Calculations on KCdP(11-23) in P6<sub>3</sub>/mmc with r²SCAN yield a surface energy per unit area of 0.52 J/m^2.
Calculations on B<sub>Ge</sub> in Be<sub>2</sub>GeSiN<sub>4</sub> in Pc with the study of a defect (r²SCAN, against HSE06's band edges) yield a formation energy of the defect with the Fermi level at mid-gap, under growth conditions that favour it of 1.07 eV.
With r²SCAN, we obtain for Sr<sub>3</sub>Ca<sub>3</sub>RhPd<sub>2</sub> in P-62m an atomic volume of 28.8 Å³ per atom.
With r²SCAN, we obtain for Ca4Pt3 in I-43d a formation enthalpy of -0.87 eV atom⁻¹.